Computed values

Ac4N2O2Se (space group C2/m) by PBEsol (remark: doubtful: the cell and its end members may not have kept one structure) -> energy of mixing from Ac4N2O3 and Ac4N2Se3 in the C2/m structure 62.53 meV/atom
AsB2P (space group I-42d), under biaxial strain of +0.8% in the (100) plane by PET-OMAD-S (machine-learned potential) -> volume 12.7 Å³ per atom
GaN, shear strain of +1.5% between the [0001] and [1-100] directions by DD-r²SCANH -> theoretical smallest direct gap 3.514 eV [observed: unstrained GaN (2H, P63mc): band gap 3.39 eV (direct)]
As2SSn2Te4 (space group P-3m1), lattice parameters set to Sn2Sb2STe4 values by rVV10 -> lowest optical phonon at the zone centre (negative if imaginary) -75.35 cm⁻¹
Hf2ZrSSe5 (space group Cm), -2% biaxial strain in the (001) plane by rVV10 (remark: without LO-TO splitting) -> top optical phonon 289 cm⁻¹
AsInSSe3 (space group P1) by optB88-vdW -> mean electron mass 0.77 electron masses
HfTaPt4 (space group Cmmm) by HSE06 -> theoretical band gap 0.00 eV
ordered Mg0.5Cd0.5Se0.5Te0.5 (space group R3m) by HSE06 -> theoretical band gap 1.80 eV